Simulation summary

LiY<sub>2</sub>MgSn<sub>2</sub>Bi<sub>2</sub> (space group P-4m2) / r²SCAN / E<sub>form</sub> -0.7 eV/atom
HgAlSbTe (space group Pmm2) / r²SCANh / E<sub>form</sub> -0.2 eV/atom
DyNiSb<sub>2</sub> (space group P4/nmm) / r²SCAN / E<sub>form</sub> -0.8 eV/atom
Si<sub>6</sub>As<sub>8</sub>Se<sub>3</sub> (space group P3m1) / r²SCAN+D4 / E<sub>form</sub> -0.1 eV/atom
Os2PoTe3 (space group R-3) / r²SCAN+rVV10 / E<sub>form</sub> 0.0 eV/atom
RbNbO<sub>3</sub> (space group Cmcm) / r²SCANh / E<sub>form</sub> -2.7 eV/atom
LiHf3N4 (space group I-43m) / r²SCAN / E<sub>form</sub> -1.8 eV/atom
barium nickelate (space group Pnma, No. 62), spin-paired calculation / r²SCAN+U / E<sub>form</sub> -1.9 eV/atom
MgGeAs<sub>2</sub> (space group Pna2<sub>1</sub>) / r²SCAN / E<sub>form</sub> -0.4 eV/atom
WO<sub>3</sub> (space group P2<sub>1</sub>/c) / HSEsol / E<sub>form</sub> -2.2 eV/atom; vs experiment: WO3 (monoclinic, P21/c): formation enthalpy -842.7 kJ/mol, or -2.184 eV/atom (298 K)
CuAlGeSiAs4 (space group Pc) / HSE / E<sub>form</sub> -0.2 eV/atom
AgAsS<sub>2</sub> (space group Cc) / r²SCAN+rVV10 / E<sub>form</sub> -0.2 eV/atom